Formula & Space group & Theory & Average distance from the Cd site to its 6 nearest neighbors [Å] \\
\hline
Cd4Sn4S2Te5Se & No. 10 & r²SCAN & 2.944 \\
Cd3Ge5Se2Te6 & No. 8 & PBEsol & 2.968 \\
cadmium niobate & No. 12 & HSE06 & 2.322 \\
Cd2Pb4I11Br & No. 6 & rVV10 & 3.042 \\